Computed values

Formula; System; Theory; Remark; Result
(01-12) facet of InF3; reaction In(HCOO)* + F* + HCOOH(g) → In(HCOO)2* + HF(g) at a top In atom (originally bonded to 6 F), 1.17 nm² cell; rev-vdW-DF2//r2SCAN+rVV10; "not checked against measurements; a state may be metastable"; reaction energy of the ligand's uptake -0.10 eV
diffusion of the pair of substitutional As and a vacancy on Si sites along the Σ7 (321)[-111] symmetric tilt grain boundary in diamond-cubic Si; charge 0; DD-PBE0; not checked against measurements; "ΔEm ([-111]) 2.58 eV; ΔEm ([1-45]) 2.58 eV; excess migration barrier over bulk for the easiest direction 1.47 eV; migration barrier in the easiest direction minus the bulk's, plus the segregation energy -0.84 eV"